FeRhAl2 (space group I4/mmm), (112) surface / DFT-r2SCAN / work function φ: 4.73 eV
Fe2Co4GaSi(112) slab (space group P4/mmm, tetragonal) / DFT-r2SCAN / work function φ: 4.73 eV
Y12Fe2Ru3Pb(001) slab (space group Immm, orthorhombic) / DFT-r2SCAN / work function φ: 2.98 eV
MoMn(010) slab (space group Cmme, orthorhombic) / DFT-r2SCAN / work function φ: 4.46 eV
rubidium auride (RbAu) (space group P63/mmc, hexagonal), (10-10) facet / DFT-r2SCAN / work function φ: 1.57 eV
V3SnC (space group Pm-3m), (111) surface / DFT-r2SCAN / work function φ: 4.63 eV
Fe6CoPt(210) slab (space group Pm-3, cubic) / DFT-r2SCAN / work function φ: 4.37 eV
SrSi6 (space group Cmcm), (001) surface / DFT-r2SCAN / work function φ: 2.88 eV
Ni3Ge2(02-21) slab (space group R-3m, rhombohedral), non-spin-polarized / DFT-r2SCAN / work function φ: 4.78 eV
Be3SiB2 (space group I-42d), (110) surface / DFT-r2SCAN / work function φ: 4.87 eV
InGaGe2Te(011) slab (space group Imma, orthorhombic) / r2SCAN+rVV10 / work function φ: 4.43 eV
Ti2Ni9Si(10-11) slab (space group R-3m, rhombohedral), non-spin-polarized / DFT-r2SCAN / work function φ: 4.82 eV